formula	case	functional	remark	E(+2/+1) - E_VBM [eV]	E_CBM - E(+2/+1) [eV]	E(+1/0) - E_VBM [eV]	E_CBM - E(+1/0) [eV]
cubic Mg2Si	Va_{Si} defect	HSE06 hybrid DFT	further charges may be stable	0.52	0.04	0.56	0.00